Computed values

When SrCaAgSn [#216] is calculated with r²SCAN (remark: elastically unstable), the C11 is 33.5 GPa, the C12 is 42.3 GPa and the C44 is 27.3 GPa.